With rev-vdW-DF2, we obtain for the band of the N-H stretch of weakly hydrogen-bonded NH bonded to two Si (the lower in wavenumber of 2 such; one mode per cell) at the reacting site before the step N-HfCl3* + NH3 → N-HfCl2(NH2)* + HCl (earlier: HfCl4 binds at N-H and loses Cl as HCl) on β-Si3N4(0001) functionalized with NH2 at 6.0/nm² and NH at 6.0/nm² (cell area 1.5 nm²) (remark: such values missed their lab check in r2SCAN+rVV10) a ν̃_harm of 3240 cm-1.
Calculations on the band of the O-H stretch of weakly hydrogen-bonded OH bonded to Si (one mode per cell) at the reacting site after the step O-H* + Hf(MeCp)2Me(OMe) → O-Hf(MeCp)Me(OMe)* + MeCpH on (101) surface of α-cristobalite SiO2 with 4.9 Q³ silanols/nm² (cell area 1.6 nm²) with DFT (PBEsol) (remark: such values missed their lab check in r2SCAN+rVV10; the product may have lower forms) yield a ν̃_harm of 3588 cm-1.
With DFT (PBEsol), we obtain for the band of the wag of NH2 bonded to Si (2 modes per cell) at the reacting site after the step N-H* + HfCl4 → N-HfCl3* + HCl on fully passivated Si(100)-2×1 with one NH2 on each dimer atom along one side of the row and one H on each along the other (cell area 1.2 nm²) (remark: the product may have lower forms) an intensity-weighted mean harmonic frequency of 497 cm-1.
With rev-vdW-DF2, we obtain for the band of the rock of CH3 bonded to Si (mixed with the rock of CH3 bonded to Mo and Si; the higher in wavenumber of 2 such; one mode per cell) at the reacting site after the step SiHMe3 → SiMe3* + H* on clean Mo(110) (cell area 1.1 nm²) (remark: such values missed their lab check in r2SCAN+rVV10; the product may have lower forms) a ν̃_harm of 804 cm-1.